First-principles data

formula  space group  system  functional  result
tetragonal ZrGaAl₂  I4/mmm, #139  -  HSE06 hybrid DFT  Debye temperature derived from elastic moduli 527.3 K
trigonal LaInCu₂O₄  P3̄m1, #164  same cell size and shape as LaYCu₂O₄  HSE06 hybrid DFT  calculated Eg 1.41 eV
tetragonal MgAlGaSnAs₄  I4̄, #82  under 1 GPa pressure  DFT (PBEsol)  calculated Eg 0.78 eV
Ba3Zr2SnO9  P-3m1  -  r2SCAN meta-GGA  minimum optical phonon frequency ω_min at the Γ point (imaginary modes negative) 93.25 1/cm; mean phonon thermal conductivity κph at a temperature of 300 K 7.101 W/(m K); basal-plane (⊥ c) lattice thermal conductivity at T = 300 K 7.051 W/(m K); κph ∥ c at 300 K 7.200 W/(m K); average κL at 300 K (isotopically pure) 7.155 W/(m K)